* Cu3Ni in Pm-3m, no. 221: PBEsol+DMFT largest lasting moment of a d shell in the paramagnet 0.147 μB, largest instantaneous moment of a d shell 0.953 μB, mass enhancement of the quasiparticles 1.295
* GaZn2Ti3 in P-3m1, no. 164, in the Sc3Zn2Ga lattice: PBEsol+DMFT largest lasting moment of a d shell in the paramagnet 0.461 μB, largest instantaneous moment of a d shell 1.774 μB, mass enhancement of the quasiparticles 1.468